Calculated properties

crystal  case  functional  remark  ²⁷Al principal hyperfine constant Aii (smallest in magnitude) [MHz]  principal ²⁷Al hyperfine coupling of second-largest magnitude [MHz]  largest-magnitude principal value of the ²⁷Al hyperfine tensor [MHz]
α-Al2O3  La substitutional on Al (La_{Al}), charge +2, spin 1, about C1 symmetry, nucleus: Al with 6 O at 1.84 to 1.98 Å, 1.88 Å from the atom with the most spin  HSE  the isotropic part lacks core polarization  -5.78  -6.75  -7.11